[HSE] BaBAsS4 (Pnma), (100) surface, ending in S over BAs, 2 S and S, from the bulk band edges: electron affinity = 3.82 eV
[r²SCAN] PrCoGa(101) (Pnma), Pr termination above Ga: surface energy = 0.93 J/m2
[r2SCAN+U] Cu2NiSiO5(11-1) (C2/m), Cu termination above Cu and O, from the bulk band edges: ionization energy = 5.55 eV
[r2SCAN+rVV10 with HSE06 band edges] ordered CdTe0.25Se0.5S0.25 (I-42m), sulfur-site fluorine (F_S) (remark: further charges may be stable): transition level above valence band (+1/-1) = 1.40 eV, transition level below conduction band (+1/-1) = 0.16 eV